Simulation summary

Compound; Symmetry; System; Theory; Remark; Result
Y-substituted wurtzite GaN (8.33% cation-site substitution); -; zero external stress, random alloy modelled by one Ga₄₄Y₄N₄₈ SQS; HSE06 on r2SCAN+rVV10 geometries; this method missed its lab check; theoretical band-gap energy (counting any defect levels) 3.2 eV
H/Ge(111); -; "reaction SiH4(g) + H* → SiH3* + H2(g) (exchange with a surface group; the molecule's Si atom gives one of its own H atoms to the leaving group, and takes the surface's) at a surface Ge atom, 1.25 nm² surface cell"; r2SCAN+rVV10; not checked against measurements; "energy of adsorption before reaction, with negative values for bound states -0.13 eV; reaction energy ΔE, separated reactants → separated products -0.30 eV; product-complex energy relative to the separated reactants (products adsorbed, not yet desorbed) -0.32 eV; ΔE_des of the gaseous product 0.02 eV"
In single atom on suspended monolayer h-BN containing a four-atom vacancy cluster (B + 3 nearest neighbours); -; adsorption minimum, periodically repeated 68-atom sheet; r2SCAN+rVV10; -; "absolute HOMO level on the vacuum scale, atom side -3.42 eV; absolute LUMO level on the vacuum scale, atom side -2.59 eV"
α-cristobalite SiO₂ cut along the (101) plane and hydroxylated to 4.9 Q³ Si–OH groups per nm²; -; "etch step (*O)3GeF + HF(g) → (*O)2GeF2 + *OH (HF breaking the Ge-O back bond; Ge in place of the reacting Si atom), 1.63 nm² surface cell"; RPBE//r2SCAN+rVV10; "r2SCAN+rVV10 missed its lab check on barriers; a lower path may exist"; "E(TS) − E(adsorbed reactants) 1.51 eV; energy of the transition state with respect to the infinitely separated reactants 1.16 eV; Ea,rev 1.11 eV"
a single Rh adatom on Rh(111) with Ge in a quarter of its top layer; -; -; PBEsol; the added element's arrangement is assumed; energy change on exchange with a top-layer atom -1.012 eV
O vacancy with 2 added H atoms near the amorphous Al₂O₃/amorphous InGaZnO₄ interface; -; at a depth of 1.6 Å in amorphous InGaZnO₄ from interface 2; r2SCAN; "one site in one model; includes a wider rearrangement of the stack; a lower structure may be missing; the passivant doesn't stay bonded at the defect; a nearby site is lower; a lower state of another sort isn't counted; an unsure charge correction; not checked against measurements"; defect passivation energy, H₂ molecule reference, mid-gap Fermi level of amorphous InGaZnO₄ (negative = energy released) -2.07 eV
a 6-atom Rh cluster on a free monolayer of MoS2, with one top S in 16 missing; -; -; r2SCAN+rVV10; "this method missed its lab check; reactions weren't searched for, so a lower one may exist"; energy of the surface-bond-breaking configuration relative to the lowest-energy intact configuration -0.58 eV
gas-phase dissociative ionization e⁻ + Mg(NH2)(NEtMe) → Mg(NEtMe) + NH2⁺ + 2 e⁻; -; -; PBE0-D3(BJ)//ωB97X-D3(BJ); not checked against measurements; thermochemical threshold at 0 K 14.49 eV
gas-phase dissociative electron attachment e⁻ + InF3(PMe3) → InF2(PMe3) + F⁻; -; -; PBE0-D3(BJ)//ωB97X-D3(BJ); not checked against measurements; thermochemical threshold at 0 K 1.48 eV
free pair of neutral phosphorus and platinum atoms; -; most stable electronic state found; scalar-relativistic r2SCAN; -; "highest occupied molecular orbital energy at a separation of 0.6 Å -6.57 eV; highest occupied molecular orbital energy at a separation of 0.7 Å -6.30 eV; highest occupied molecular orbital energy at a separation of 0.8 Å -5.58 eV; highest occupied molecular orbital energy at a separation of 0.9 Å -5.09 eV; highest occupied molecular orbital energy at a separation of 1 Å -5.62 eV; highest occupied molecular orbital energy at a separation of 1.1 Å -5.20 eV"
the gas-phase reaction TaF4(NEt2) → TaF4(NHEt) + C2H4; -; -; transition-state theory on ωB97M-V//PBE0-D3(BJ); not checked against measurements; "decadic logarithm of k∞ in s⁻¹ at a temperature of 200 °C -18.4; decadic logarithm of k∞ in s⁻¹ at a temperature of 300 °C -12.7; decadic logarithm of k∞ in s⁻¹ at a temperature of 400 °C -8.7"
Cl-covered Si0.75Ge0.25(001)-2×1, strained to the lattice of Si (−1.0%); -; "reaction H2(g) + Cl* → H* + HCl(g) (exchange with a surface group; the two bonds swap partners) at a surface Si atom, 2.36 nm² cell"; rev-vdW-DF2//r2SCAN+rVV10; "not checked against measurements; one random arrangement of the alloy"; "energy of adsorption before reaction, with negative values for bound states -0.04 eV; reaction energy ΔE, separated reactants → separated products 0.76 eV; product-complex energy relative to the separated reactants (products adsorbed, not yet desorbed) 0.58 eV; ΔE_des of the gaseous product 0.18 eV"
polar orthorhombic (Pca21) Hf₀.₅Zr₀.₅O₂ with Sr on 3.12% of the cation sites and compensating vacancies on 1.56% of the O sites; -; one Zr₁₆Hf₁₅SrO₆₃ quasi-random supercell as a single-domain (001) film, equibiaxial strain of -3%, Voigt axes set with 1 on the long axis and 3 on the polarization vector counted from the fluorite structure; r2SCAN+rVV10; "not checked against measurements; functionals disagree widely"; piezoelectric modulus e33 -0.69 C/m²
CoAl; Pm-3m; antiphase boundary on (110), with a shift of 1/2[1-11], after sliding sideways from the ideal structure; r2SCAN; rough; normal displacement across the fault (positive for expansion) 0.17 Å
dissociative electron capture by gaseous WSCl₃ to give WCl₃⁻ and atomic sulfur; -; -; PBE0-D3(BJ)//ωB97X-D3(BJ); not checked against measurements; thermochemical threshold at 0 K 3.12 eV
BCl₃ on clean RuAl(110); -; coverage 1.00 per nm², reacted: split into BCl2 (on Ru) and Cl (on Al and Ru), 1 B-Cl bond opened; rev-vdW-DF2; "the same calculation in r2SCAN+rVV10 missed its lab check; other products may be lower"; reactive adsorption energy E_ads vs. gas-phase adsorbate (more negative = stronger binding) -2.41 eV
gaseous Ti(OMe)4(OH2)⁺; -; doublet, cation of: aquatetramethoxotitanium; ωB97X-D3(BJ); -; "distance from the Ti centre to the nearest ligand O atom 1.762 Å; longest center-to-ligand Ti–O distance 2.159 Å; narrowest O–Ti–O angle 85 deg; largest O–Ti–O bond angle 175 deg"
dissociation of gas-phase MoBr₃⁺ into MoBr₂⁺ and Br; -; -; ωB97M-V//ωB97X-D3(BJ); not checked against measurements; dissociation energy at 0 K 2.89 eV
antipolar orthorhombic (Pbca) Hf₀.₅Zr₀.₅O₂ doped with 3.12 cat.% Sr, charge-compensated by oxygen vacancies on 1.56% of the O sites; -; zero external stress, random alloy modelled by one Zr₁₆Hf₁₅SrO₆₃ SQS; r2SCAN; not checked against measurements; energy relative to the polar o-phase (Pca2_1) -13.4 meV per formula unit
polar orthorhombic (Pca21) Hf₀.₅Zr₀.₅O₂ with Gd on 6.25% of the cation sites and compensating vacancies on 1.56% of the O sites; -; ε = -1% (biaxial), (001) film, Hf₁₅Zr₁₅Gd₂O₆₃ SQS supercell, uniform P reversal, oxygen moving across the cation planes via a Pbcm structure; LDA; not checked against measurements; "polarization switching barrier 143.4 meV per formula unit; ΔE(reversed − initial), same dopant site occupancy 2.9 meV per formula unit; spontaneous polarisation along c, taken as half the switched charge 66.4 μC cm⁻²"
cubic aluminium (Al); Fm-3m; Ca_Al defect; r2SCAN + defect scattering theory; -; specific residual resistivity (dilute limit) 2.99 μΩ cm per at.%
unsupported single-layer h-BN containing one N monovacancy (V_N) with a single P atom on it; -; the relaxed defect's two sides differ, and one is called the upper, where it lands from below; HSE06-D3(BJ) on r2SCAN+rVV10 geometries; -; theoretical band gap at Γ for a periodic sheet of 71 atoms 5.34 eV
amorphous In2O3; -; O atom (bonded to 4 In at 2.01 to 2.42 Å), defect-free, quenched sample 4; HSE06 on r2SCAN geometries; "such values missed their lab check; a learned potential made the glass"; oxygen-17 quadrupolar coupling C_Q 2.48 MHz
β-Si3N4(0001) with 6.0 Cl and 6.0 NH per nm²; -; etch step (*N)2(*NH)SiCl + H2O(g) → (*N)2(*NH)Si(OH) + HCl(g) (H2O replacing Cl), 1.50 nm² cell; HSE06-D3(BJ)//r2SCAN+rVV10; one edge is a state of the slab's back; "theoretical Eg of the thin slab before reaction, surface states included 4.97 eV; vacuum-aligned HOMO level of the starting slab -7.06 eV; lowest unoccupied level of the slab relative to the vacuum level before reaction -2.09 eV; theoretical gap between the highest occupied and lowest unoccupied levels of the thin slab at the TS, including surface states 4.96 eV; theoretical thin-slab band gap including surface states after the reaction step and removal of any gaseous product 5.01 eV; slab HOMO energy vs. vacuum after reaction, with any gas-phase product removed -7.03 eV"
monoclinic Al₈Mo₃; C2/m; Mo_Al–V_Al defect complex, lattice parameter β = 101 deg; RPBE + transition-state theory with r2SCAN vibrations; "the same calculation in r2SCAN missed its lab check on diffusion in compounds; a lower path may exist"; log10 of the defect diffusion coefficient along the a axis in cm²/s at 300 °C -19.6
shorted metal-ferroelectric-metal structure of Pca2_1 Hf₀.₅Zr₀.₅O₂(111) with Ru(0001) as top and bottom electrodes; -; 6 cation planes thick, ordered alloy, hcp Ru strained to fit the film, abrupt single-domain model, polarization counted from cubic fluorite, with 1 O added for each outermost cation at its top interface, polarized toward the top interface; RPBE on r2SCAN+rVV10 geometries; not checked against measurements; Δ(E_CBM − EF) at the top interface relative to the stoichiometric termination 0.56 eV
the gas-phase dissociative ionization e⁻ + RuHCl → RuH⁺ + Cl + 2 e⁻; -; -; ωB97M-V//ωB97X-D3(BJ); "not checked against measurements; a ground state's spin is unsure"; thermochemical threshold at 0 K 11.68 eV
Zn atom inserted into amorphous Si₄O₅N₂; -; charge state 0, averaged over the lowest-energy site in each cell; r2SCAN+rVV10 on r2SCAN geometries; "not checked against measurements; a learned potential made the glass"; "E_sol vs. bulk Zn 0.53 eV; solution energy relative to a free zinc atom -1.16 eV"
a Ge vacancy near the interface of SiO2 on Si0.75Ge0.25(001) strained to Si; -; 0.5 Å into the Si0.75Ge0.25 from interface 1, at a site bonded to 1 Ge + 3 Si; HSE06; "one site in one model; one charge is only metastable; includes a wider rearrangement of the stack; a lower state of another sort isn't counted; this method missed its lab check"; "defect level (-1/-2) above EV of a-SiO₂ 5.27 eV; E_CBM(a-SiO₂) − ε(-1/-2) 2.20 eV"
the reaction Ru(hfac)2(CO)* → Ru(hfac)(CO)* + hfac* on Ru(0001); -; hfac: hexafluoroacetylacetonate; rev-vdW-DF2; the saddle has no imaginary mode on a rigid slab; "Ru-O bond length in the transition state (breaking bond) 2.59 Å; net QTAIM charge on the adsorbate in the transition state -2.21 e; ZPE difference between transition state and initial state -0.06 eV"
amorphous In-Ga-Zn-O (In:Ga:Zn = 3:1:2); -; "In atom (neighbours O at 2.03, 2.24, 2.25 and 2.28 Å; H at 1.74 Å; nearest metal Zn at 2.99 Å; 1.74 Å from the defect) at interstitial H (charge -1; as H on metal; nearest metals In at 1.7 Å, Zn at 2.4 Å, Zn at 2.4 Å, Zn at 2.5 Å and In at 2.8 Å)"; HSE06 on r2SCAN geometries; "such values missed their lab check, which had only other elements; a learned potential made the glass; usually not the lowest form at this charge"; "¹¹⁵In nuclear quadrupole coupling constant (C_Q) -439 MHz; EFG asymmetry parameter η 0.35"
step in which adsorbed Ti(NH₂)I₂ and adsorbed H react to give adsorbed Ti(NH₂)I and adsorbed HI on N/Ti-terminated TiN(100); -; -; harmonic transition-state theory on rev-vdW-DF2; "this method missed its lab check on barriers; only an estimate, as no saddle converged"; "log10 of the site-normalized forward rate constant in s⁻¹ at unit coverages, 200 °C -5.5; log10 of the site-normalized forward rate constant in s⁻¹ at unit coverages, 300 °C -2.1; log10 of the site-normalized forward rate constant in s⁻¹ at unit coverages, 400 °C 0.2; log10(k_rev/s⁻¹) at 300 °C, per site at unit coverages 13.0"